[HSE06 hybrid DFT] HfO2 (No. 29), hafnium-site lutetium, ground-state configuration in each charge state (remark: not checked against measurements): ΔEf (q = -1, EF = E_VBM) at a hydrostatic volume change ΔV/V0 = -1.5% = 118 meV, ΔEf (q = -1, EF = E_VBM) at a hydrostatic volume change ΔV/V0 = +1.5% = -109 meV, change in defect formation energy at -2% biaxial strain in the (001) plane for charge state -1, with the Fermi level at the VBM = 177 meV, change in defect formation energy at +2% biaxial strain in the (001) plane for charge state -1, with the Fermi level at the VBM = -169 meV, ΔE^f (q = -1, EF = Ev, σ ∥ [100], ε = -1%) = 7 meV, ΔE^f (q = -1, EF = Ev, σ ∥ [100], ε = +1%) = -5 meV
[GGA-PBEsol] Si(001)-2×1 surface without adsorbates, band of the Si-H stretch of SiH bonded to three Si (one mode per cell) at the reacting site after the step NH3(g) → NH2* + H* (at the two atoms of one dimer (bare Si and bare Si)), slab model with a cell area of 2.4 nm² (remark: not checked against measurements; the product may have lower forms; rough, from few k-points): in-plane infrared intensity Ix + Iy per cell = 27 km/mol
[r2SCAN-D4//ωB97X-D3(BJ)] gas-phase dissociative ionization e⁻ + WOF4(OMe2) → WOF3(OMe2) + F⁺ + 2 e⁻ (remark: not checked against measurements): Eth (thermochemical, 0 K) = 22.97 eV
[r2SCAN+rVV10//rev-vdW-DF2] surface step Ti(CH3)Cl3* + SiCl3* → Ti(CH3)Cl2* + SiCl4* on the silicon-terminated (111) face of C54 TiSi2 (remark: this method puts whole depositions too far uphill; a pose that displaces a surface atom is lower): reaction energy at infinite separation of the adsorbed species = 0.88 eV